When Pb₂SnSe₂Te (space group I4/mmm) is calculated with DFT-LDA, the elastic constant C44 is 14.87 GPa, the Poisson's ratio (Hill average) is 0.272, the longitudinal speed of sound in a polycrystal is 3.445 km/s, the transverse speed of sound in a polycrystal is 1.928 km/s and the elastic Debye temperature is 209.8 K.